[DFT-r2SCAN] α-gallium nitride, iron–beryllium defect pair (FeGa–BeGa), in its lowest form at each charge (remark: not checked against measurements): V_rel (q = +1, EF = VBM) = -6.1 Å^3, Ω_rel for q = +1 with EF at the conduction-band minimum = -0.4 Å^3, sensitivity of the defect formation energy to biaxial tensile strain in the (001) plane, charge state +1, electron chemical potential at the VBM = 122 meV/%, rate of change of the formation energy with uniaxial-stress tensile strain along [100], q = +1, Fermi energy at the valence band edge, lowest value over orientations = 1 meV/%, max. dE_f/dε over orientations (uniaxial stress ∥ [100], tensile ε > 0, q = +1, EF = E_VBM) = 61 meV/%
[DD-r2SCAN] zinc-blende gallium phosphide, zinc–cadmium defect pair (ZnGa–CdGa), in its lowest form at each charge (remark: not checked against measurements): V_rel (q = -1, EF = VBM) = 8.2 Å^3, Ω_rel for q = -1 with EF at the conduction-band minimum = 11.1 Å^3, (dE_f/dε_∥)_min over orientations, (001) biaxial strain, tension positive, q = -1, EF = E_VBM = -70 meV/%, (dE_f/dε_∥)_max over orientations, (001) biaxial strain, tension positive, q = -1, EF = E_VBM = -19 meV/%, rate of change of the formation energy with uniaxial-stress tensile strain along [110], q = -1, Fermi energy at the valence band edge, lowest value over orientations = -46 meV/%, max. dE_f/dε over orientations (uniaxial stress ∥ [110], tensile ε > 0, q = -1, EF = E_VBM) = 28 meV/%